DFT results

Within rev-vdW-DF2, Mo on W's site beside O on Se's site in free-standing monolayer 2H-WSe2 (remark: a lower bound, as the guest's own compounds aren't counted; not checked against measurements) is found to have a neutral defect formation energy under W-rich conditions (Mo referenced to bcc Mo, O to O2 gas) of -2.90 eV and a neutral defect formation energy under Se-rich conditions (Mo referenced to bcc Mo, O to O2 gas) of -3.64 eV.